Calculations on Y8PdS3 (P63mc) with r2SCAN+rVV10 yield a formation energy of -1.22 eV per atom.